compound; case; theory; remark; result
AlN(0001) with its top Al layer fully capped by OH and H₂O in a 3:1 ratio; "surface O atom (bonded to 2 H and Al; donating an H bond to Cl, donating an H bond to O; level with the adsorbate-free surface's top heavy atom) beside intact adsorbed HfCl4, θ = 1.00 nm⁻²"; r²SCAN+rVV10; "the slab has an unscreened polarization field; the surface is metastable, as it has a lower form; at best metastable, as a reacted form is lower; a bond of the surface opens"; "shortest O–H bond length 1.00 Å; max. O-H bond distance 1.04 Å; O–Al bond length 1.80 Å; H···Cl distance of the donated hydrogen bond 1.96 Å; H···O distance of the donated hydrogen bond 1.51 Å"
Si₃₂P₄O₇₄ supercell representing PSG with Si/P = 8; reaction Si-O + HBr → Si-Br + H-O of one molecule with one Si-O bond, TS, one representative site with initial d(Si–O) = 1.61 Å and ∠Si–O–Si = 158°, attacked Si neighbors 4 O, leaving O neighbors 2 Si; r²SCAN+rVV10; the glass is a bond-switching model; "partial charge of the attacked silicon from Bader analysis 3.17 e; atoms-in-molecules (AIM) net charge of the leaving oxygen -1.51 e; net Bader charge on the reacting molecule's Br -0.63 e; Bader charge of the transferred hydrogen 0.63 e"
tetragonal (P42/nmc) ZrO₂ co-doped with 3.12 at.% Ca and 3.12 at.% Mo (cation basis); unstressed, disorder represented by a single Zr₃₀CaMoO₆₄ quasirandom cell; DFT-LDA; not checked against measurements; direction-averaged optical permittivity 5.62
Ba:HfO₂ in the non-polar Pbcn phase, with Ba on 3.12% of cation sites and compensating V_O on 1.56% of O sites; lattice-matched to the polar phase's (111) plane under +3% biaxial strain, own minimum-energy orientation, cation disorder from a single Hf₃₁BaO₆₃ SQS; DFT (PBEsol); not checked against measurements; "shortest cell edge in the pseudocubic setting 5.040 Å; intermediate pseudocubic lattice parameter 5.176 Å; longest pseudocubic lattice parameter 5.524 Å"
outward diffusion of H at the Cu(111) surface; the most weakly bound atom of an adsorbed layer of 9.9 H atoms/nm² (5 per cell), with the others left on the surface, from its most stable site up to 2.15 Å deep to that on the surface; r²SCAN+rVV10 on rescaled rev-vdW-DF2 geometries; "not checked against measurements; the saddle leads to a state with another adatom moved"; overall activation energy (no ZPE) 0.23 eV
N substituting for O near the a-Al₂O₃/a-InGaZnO₄ interface; 6.5 Å into the a-InGaZnO₄ from interface 1; r2SCAN meta-GGA; "one site in one model; a metastable level in HSE06; the glass itself may hold the carrier; the same calculation in HSE06 missed its lab check"; (0/-1) charge transition level above the VBM of amorphous InGaZnO₄ 0.67 eV
amorphous In-Ga oxide (In:Ga = 1:1); "In atom (bonded to 6 O; 3.23 Å from the defect) at interstitial H (charge -1; as a hydroxyl; nearest metals Ga at 2.4 Å, Ga at 2.5 Å, Ga at 2.5 Å, Ga at 2.8 Å and In at 2.9 Å)"; r2SCAN meta-GGA; "not checked against measurements; a learned potential made the glass; it may ionize in a larger cell; metals trap two of the electrons, and in HSE06 such forms are almost never as stable as charge +1; includes a lasting rearrangement of the glass; without the cell's charged background, about 0.2 eV higher per unit of positive charge; with the core hole its sign may differ"; "In 1s binding energy shift in the initial-state approximation, relative to the In mean in the pristine film -0.45 eV; defect-induced initial-state shift in the In 1s binding energy of the same atom -0.54 eV"
O-vacancy defect in a-InGaZnO₄ cooled at 3 K ps⁻¹; independent structural model 6 with 168 atoms; HSE06 + transition-state theory with r²SCAN prefactors; "a learned potential made the glass; not checked against measurements"; "log10(D [cm²/s]) (q = +2, T = 100 °C) -20.8; log10(D [cm²/s]) (q = +2, T = 200 °C) -16.7; log10(D [cm²/s]) (q = +2, T = 300 °C) -14.0; log10(D [cm²/s]) (q = +2, T = 400 °C) -12.2"